First-principles data

crystal & space group & system & functional & remark & result \\
\hline
calcium mercury zinc telluride Ca$_{3}$HgZn$_{2}$Te$_{6}$ & P3m1, No. 156 & - & AK13 & - & electron effective mass 0.25 mₑ \\
Ru$_{5}$Ge$_{2}$Si$_{3}$ & P4/mmm, No. 123 & - & PET-OMAD-S (machine-learned potential) & without LO-TO splitting & maximum zone-center phonon frequency (no LO-TO splitting) 435 cm⁻¹ \\
Sn$_{2}$SiGeO$_{8}$ & I$\bar{4}$m2, No. 119 & - & HISS & - & theoretical lowest direct band-gap energy E$_{dir}$ 5.173 eV; hole effective mass m$_{h}$* harmonically averaged over directions 3.226 mₑ; arithmetic mean of the Voigt and Reuss shear moduli 92.66 GPa; E$_{Hill}$ 247.0 GPa; elastic constant C$_{11}$ 427.2 GPa; elastic constant C$_{12}$ 110.5 GPa \\
Ga$_{4}$PBiSb$_{2}$ & Pmm2, No. 25 & - & SevenNet-0 (machine-learned potential) & - & mean atomic volume 28 Å³ per atom \\
intermetallic YPd$_{2}$Sn & Fm$\bar{3}$m, No. 225 & under an applied pressure of 2.5 GPa & AM05 & - & mean density of states in a window of roughly ±0.2 eV centred on E$_{F}$ 0.507 states/eV per atom; average Fermi velocity 5.067 10⁵ m/s \\
BiAsO$_{4}$ & I4$_{1}$/a, No. 88 & - & r²SCANh & - & theoretical lowest direct band-gap energy E$_{dir}$ 4.542 eV \\
intermetallic MgGa & Pm$\bar{3}$m, No. 221 & - & MS-PBEl & - & mean density of states in a window of roughly ±0.2 eV centred on E$_{F}$ 0.345 states/eV per atom; average Fermi velocity 15.00 10⁵ m/s \\
MgCd$_{2}$SeTe$_{2}$ & Cm, No. 8 & - & PBEsol & doubtful & mean electronic dielectric constant ε$_{∞}$ 7.293; average lattice thermal conductivity at 300 K 4.024 W/m·K; Tr(κ$_{L}$)/3 at 300 K with zero isotopic mass variance 4.085 W/m·K; direction-averaged n(0) 2.700 \\